{"formula": "LiPtSr", "sg": "No. 62", "xc": "r²SCAN", "mean atomic volume [A^3/atom]": 23}
{"formula": "BiCl3", "sg": "No. 155", "xc": "r2SCAN+D4", "electron density-of-states effective mass [m_0]": 1.38, "minimum CB to CB+1 separation ΔE_min around the CBM [eV]": 0.00, "smallest principal value of the conduction-band effective mass tensor [m_0]": 0.50, "heaviest principal electron mass [m_0]": 0.80, "energy separation to the next conduction band at the CBM [eV]": 0.00, "DOS effective mass m_d* for holes [m_0]": 0.70}
{"formula": "LuAlF6", "sg": "R-3", "xc": "r²SCAN", "mean atomic volume [A^3/atom]": 14}
{"formula": "B4RhRuY2", "sg": "No. 11", "xc": "GGA-PBE", "current spin polarization P (majority minus minority) [%]": 0.0}